Ga5PAs3Sb [R3m] was studied in PBEsol, where its heat of formation equals -0.26 eV/atom.

Within PBEsol, the Sc-Ag-Ga compound Sc2AgGa2 [P4/mbm] is found to have a heat of formation of -0.57 eV/atom.